Formula; System; Functional; Remark; log10(k_1/s⁻¹), forward step, T = 200 °C; log10(k_1/s⁻¹), forward step, T = 300 °C; log10(k_1/s⁻¹), forward step, T = 400 °C
reaction RhCp(CO)2* → Rh(cyclo[CCHCHCHCH])(CO)2* + H* on Rh(211) precovered with 7.9 NH per nm²; surface cell area 1.78 nm²; harmonic transition-state theory on RPBE//rev-vdW-DF2; "an adsorbate's ring lies on the surface, and has nearly left its metal; the barrier may be too low, as DFT didn't follow the whole path; DFT didn't follow the whole path; the saddle is mainly another motion than the bond's breaking; may be too fast, as any rise to the separated fragments isn't counted"; 6.7; 7.7; 8.4